| Formula | System | Functional | E_mix (reference: Mo2SeS3 and Mo2Te3Se sheets of the same type) [meV/atom] |
|---|---|---|---|
| Mo4TeSe2S5 | atomically thin sheet | Stillinger-Weber (force field) | 16.91 |